HSE06-D3(BJ)//r2SCAN+rVV10 run on (101) face of α-cristobalite (SiO2) bearing 4.9 single silanols (≡Si–OH) per square nanometre, reaction O-Si(OEt)3* + H2O2 → O-Si(OEt)2(OOH)* + EtOH (co-reactant's ligand exchange; following O-H* + Si(OEt)4 → O-Si(OEt)3* + EtOH; the grafted Si is bonded to one O of the surface), 1.63 nm² surface cell (remark: r2SCAN+rVV10 missed its lab check on barriers; a lower path may exist) finished: forward barrier from the adsorbed state = 1.22 eV, ΔE_TS (vs. separated reactants) = 0.60 eV, E_a,rev (from adsorbed products) = 0.97 eV, overall barrier for reaction and desorption, taken as the largest uphill energy difference from any earlier to any later state = 1.22 eV